Task: estimate the bond-order (force field) result for cadmium selenide (CdSe) (P4$_2$/mnm) (+2.4% shear deformation between [110] and [001]).
Answer: strain-induced change in total energy 0.808 meV/atom and shear stress 0.368 GPa